First-principles data

## CaAgGaTe3 (Cm)
DFT (r2SCAN) results
remark: doubtful
hole mass (harmonic mean over directions): 0.534 m_e

## RbCaAt<sub>3</sub> (#194)
HLE17 results
hole mass (harmonic mean over directions): 1.179 m_e

## K<sub>2</sub>CdGeTe<sub>4</sub> (#82)
rMS-RPBEl results
hole mass (harmonic mean over directions): 0.685 m_e

## Al4PBiSb2 (R3m)
DFT (r2SCAN) results
remark: doubtful: the gap is so narrow that the bands may be inverted
hole mass (harmonic mean over directions): 0.157 m_e

## Al<sub>6</sub>P<sub>2</sub>As<sub>3</sub>Sb (#115)
hybrid DFT (HSE06) results
remark: doubtful
hole mass (harmonic mean over directions): 0.413 m_e

## LaGaOSe<sub>2</sub> (#57)
BEEF-vdW results
remark: doubtful
hole mass (harmonic mean over directions): 0.518 m_e

## MgZrTiO5 (Cmc21)
mBEEF results
remark: doubtful
hole mass (harmonic mean over directions): 1.253 m_e

## NaTlI<sub>2</sub> (#160)
DFT (PBEsol) results
hole mass (harmonic mean over directions): 0.706 m_e
shear modulus (Hill average): 5.41 GPa
Young's modulus (Hill average): 14.64 GPa
elastic constant C11: 21.12 GPa
elastic constant C12: 10.89 GPa

## Mg<sub>4</sub>AsPN<sub>6</sub> (#8)
DFT (r2SCAN) results
hole mass (harmonic mean over directions): 1.324 m_e
shear modulus (Hill average): 84.11 GPa
Young's modulus (Hill average): 213.4 GPa
highest zone-centre vibration of the computed cell: 972.0 cm⁻¹
energy of mixing from Mg2PN3 and Mg2AsN3 in the Cmc21 structure: 7.094 meV/atom
Poisson's ratio (Hill average): 0.269

## LuIn3O4F4 (P1)
DFT (PBEsol) results
remark: doubtful
hole mass (harmonic mean over directions): 1.643 m_e

## K2HfBr6 (C2/m)
DFT (PBEsol) results
remark: doubtful
hole mass (harmonic mean over directions): 1.387 m_e

## Ag<sub>2</sub>ZnI<sub>4</sub> (#111)
DFT (r2SCAN) results
hole mass (harmonic mean over directions): 0.617 m_e

## HgIn<sub>2</sub>SnI<sub>4</sub> (#12)
r2SCAN+SOC results
remark: doubtful
hole mass (harmonic mean over directions): 0.381 m_e

## CdHgZn3Se5 (Imm2)
DFT (r2SCAN) results
hole mass (harmonic mean over directions): 0.218 m_e

## wolframite-type MgMoO<sub>4</sub>
r2SCAN+rVV10 results
remark: doubtful
hole mass (harmonic mean over directions): 2.817 m_e

## HgZn7Se8 (P3m1)
DFT (r2SCAN) results
hole mass (harmonic mean over directions): 0.390 m_e

## Ag<sub>3</sub>AsS<sub>4</sub> (#121)
HISS results
remark: doubtful
hole mass (harmonic mean over directions): 0.896 m_e

## Ca<sub>3</sub>SiO<sub>5</sub> (#215)
DFT (r2SCAN) results
remark: doubtful
hole mass (harmonic mean over directions): 2.377 m_e

## NaCuZnSnSe<sub>4</sub> (#82)
DFT (r2SCAN) results
hole mass (harmonic mean over directions): 0.332 m_e

## ScTaO<sub>4</sub> (#14)
DFT (r2SCAN) results
hole mass (harmonic mean over directions): 2.522 m_e

## MgCdZnO<sub>3</sub> (#11)
DFT (LDA) results
hole mass (harmonic mean over directions): 0.897 m_e

## CaZn<sub>3</sub>S<sub>2</sub>Se<sub>2</sub> (#160)
r2SCAN+rVV10 results
hole mass (harmonic mean over directions): 0.656 m_e

## Rb<sub>2</sub>Ag<sub>2</sub>TiSe<sub>4</sub> (#21)
DFT (r2SCAN) results
hole mass (harmonic mean over directions): 0.728 m_e

## BaAl2ZrO6 (P-3m1)
r2SCAN+rVV10 results
hole mass (harmonic mean over directions): 1.388 m_e